DFT results

## MgGeN2 (P3m1, no. 156), (0001) in-plane biaxial strain of +0.75%
AM05 results
energy relative to the unstrained structure: 1.163 meV atom⁻¹
average of the two in-plane principal stresses (tension taken as positive): 2.017 GPa

## rock-salt SrO (Fm-3m), +2.25% biaxial strain in the (001) plane
rigid-ion Morse (force field) results
energy relative to the unstrained structure: 9.241 meV atom⁻¹
average of the two in-plane principal stresses (tension taken as positive): 3.619 GPa

## half-Heusler YNiSb, (001) in-plane biaxial strain of +1.2%
PBEsol results
energy relative to the unstrained structure: 4.031 meV atom⁻¹
average of the two in-plane principal stresses (tension taken as positive): 2.655 GPa

## fluorite-type LaH2 (Fm-3m), -1.5% biaxial strain in the (001) plane, other dimensions held
PET-MAD-S 1.6 (machine-learned potential) results
energy relative to the unstrained structure: 2.687 meV atom⁻¹
average of the two in-plane principal stresses (tension taken as positive): -1.906 GPa

## GeSi3 (P3m1, no. 156), (0001) in-plane biaxial strain of -2%
GFN1-xTB (tight binding) results
energy relative to the unstrained structure: 10.52 meV atom⁻¹
average of the two in-plane principal stresses (tension taken as positive): -3.830 GPa

## BeZnSe2 (R3m, no. 160), (0001) in-plane biaxial strain of +0.5%
PET-MAD-S 1.6 (machine-learned potential) results
energy relative to the unstrained structure: 0.451 meV atom⁻¹
average of the two in-plane principal stresses (tension taken as positive): 0.719 GPa

## SrGaSiH (P3m1, no. 156), +3.6% biaxial strain in (0001), no Poisson relaxation
PBEsol results
energy relative to the unstrained structure: 24.85 meV atom⁻¹
average of the two in-plane principal stresses (tension taken as positive): 5.742 GPa

## purple plague (AuAl2) (Fm-3m, no. 225), (110) in-plane biaxial strain of +0.8%
EAM (force field) results
energy relative to the unstrained structure: -4.224 meV atom⁻¹
average of the two in-plane principal stresses (tension taken as positive): -3.791 GPa

## PbTiO3 (P4mm), +2% biaxial strain in the (001) plane
PBEsol results
energy relative to the unstrained structure: 5.524 meV atom⁻¹
average of the two in-plane principal stresses (tension taken as positive): 3.885 GPa

## Ga (Cmce), +1% uniaxial strain along [100], other dimensions held
PBE results
remark: doubtful
energy relative to the unstrained structure: 0.561 meV atom⁻¹

## wurtzite ZnS, (0001) in-plane biaxial strain of +3%
PET-OMat-S+D3(BJ) (machine-learned potential) results
energy relative to the unstrained structure: 15.61 meV atom⁻¹
average of the two in-plane principal stresses (tension taken as positive): 4.187 GPa

## ScInN2 (R3m), +1.6% biaxial strain in the (0001) plane, other dimensions held
LDA results
energy relative to the unstrained structure: 8.214 meV atom⁻¹
average of the two in-plane principal stresses (tension taken as positive): 5.474 GPa

## Ti2CS (P63/mmc), +1% biaxial strain in the (0001) plane
PET-OMat-S (machine-learned potential) results
energy relative to the unstrained structure: 2.750 meV atom⁻¹
average of the two in-plane principal stresses (tension taken as positive): 3.430 GPa

## cubic AlP, strained +2.4% in shear between [110] and [001]
MACE-MPA-0 (machine-learned potential) results
energy relative to the unstrained structure: 2.338 meV atom⁻¹
τ: 1.506 GPa

## MgZnO2 (P3m1, no. 156), +1.5% uniaxial strain parallel to [0001]
PBEsol results
energy relative to the unstrained structure: 0.890 meV atom⁻¹
uniaxial tensile stress (negative in compression): 1.792 GPa

## rocksalt NaCl, (001) in-plane biaxial strain of +1.5%
LDA results
energy relative to the unstrained structure: 2.227 meV atom⁻¹
average of the two in-plane principal stresses (tension taken as positive): 1.083 GPa